Calculated properties

ThAgPO, slab cut parallel to the (100) plane, about 8 Å thick (on the ordered crystal's own axes), with Hf for the outermost Th by DFT (PBEsol) → ionization potential (IP) 4.01 eV
ilmenite-type MgGeO3(0001) slab, 13.9 Å film by DFT-LDA → ionization potential (IP) 6.20 eV
alpha-quartz SiO2(0001) slab in P3121, 9.1 Å film by DFT (PBEsol) → ionization potential (IP) 8.36 eV; vs experiment: SiO2 (amorphous): ionisation energy = 9.4 eV
monoclinic InTe(010) slab in C2/m, 4.5 Å film by HSEsol → ionization potential (IP) 5.50 eV
zinc-blende BP(110) slab in F-43m, 6.4 Å film by DFT (PBE) → ionization potential (IP) 5.77 eV
tetragonal AuI in P42/ncm, 2D sheet, 2 layers by PBE+D3(BJ) → ionization potential (IP) 4.85 eV
cubic CdO(110) slab in F-43m, 3.6 Å film by DFT (PBEsol) → ionization potential (IP) 5.76 eV
trigonal HfSSe in P3m1, 2D sheet, 1 layer by PBE+D3(BJ) → ionization potential (IP) 5.73 eV
rhombohedral CdZn4S4Se(11-20) slab in R3m, 3.9 Å film by DFT (PBEsol) → ionization potential (IP) 6.26 eV
rock-salt RbCl(001) slab in Fm-3m, 13.1 Å film by PBE0@PBE → ionization potential (IP) 7.46 eV
3R-AgInO2(11-20) slab, 6.6 Å film by LAK → ionization potential (IP) 5.35 eV
monoclinic Ga4AsSb3(010) slab in Cm, 10.6 Å film by HSE06+D3(BJ) → ionization potential (IP) 4.99 eV
Ga2AlAs3 in Imm2, (010) surface, 12.1 Å film by DFT (PBEsol) → ionization potential (IP) 5.12 eV
Te, slab cut parallel to the (0001) plane, about 12 Å thick by DFT (PBEsol) → ionization potential (IP) 5.25 eV
trigonal CdHgSTe(11-20) slab in P3m1, 6.5 Å film by DFT-LDA → ionization potential (IP) 5.74 eV
orthorhombic SnGeSe2 in Pmc21, 2D sheet, 2 layers by rev-vdW-DF2 (remark: doubtful) → ionization potential (IP) 4.22 eV
rhombohedral HgZnSe2(11-20) slab in R3m, 8.3 Å film by DFT (PBEsol) → ionization potential (IP) 5.55 eV
CsI, slab cut parallel to the (001) plane, about 8 Å thick, with K for the outermost Cs by DFT-LDA → ionization potential (IP) 5.84 eV
baddeleyite-type HfO2(010) slab, 10.3 Å film by DFT (PBEsol) → ionization potential (IP) 3.66 eV
BiSb3Te6, 2D sheet by DFT-LDA → ionization potential (IP) 5.20 eV
orthorhombic Ta2O5(010) slab in Cmmm, 6.5 Å film by PW91 → ionization potential (IP) 5.65 eV
rhombohedral ZnHgSeTe(11-20) slab in R3m, 4.3 Å film by DFT (PBEsol) → ionization potential (IP) 5.44 eV
rhombohedral In4AlP3As2(11-20) slab in R3m, 8.4 Å film by HSE06 hybrid DFT → ionization potential (IP) 5.62 eV
orthorhombic Al3AsSb2(010) slab in Imm2, 19.0 Å film by DFT-LDA → ionization potential (IP) 5.09 eV
Sc2InN3, slab cut parallel to the (001) plane, about 10 Å thick ({110} on the underlying cubic axes), with Y for the outermost Sc by PW91 → ionization potential (IP) 2.86 eV
CdIn2Se4 in I-42m, (101) surface, 15.5 Å film by HSE06@PBE → ionization potential (IP) 6.28 eV
rhombohedral CdZnSSe(11-20) slab in R3m, 8.0 Å film by DFT (PBE) → ionization potential (IP) 5.87 eV
Al2PAs in R3m, (11-20) surface, 9.9 Å film by DFT-LDA → ionization potential (IP) 5.66 eV
hexagonal InGaBiI(10-10) slab in P63mc, 13.2 Å film by PBE+D3 → ionization potential (IP) 4.85 eV
orthorhombic Zn3SeTe2(100) slab in Imm2, 8.4 Å film by DFT (PBEsol) → ionization potential (IP) 5.35 eV
rock-salt SrO in Fm-3m, (110) surface, 5.4 Å film by HSE06@PBE → ionization potential (IP) 4.02 eV
CsRbI2, slab cut parallel to the (11-20) plane, about 11 Å thick ({110} on the underlying cubic axes), with Na for the outermost Rb by DFT (PBE) → ionization potential (IP) 5.39 eV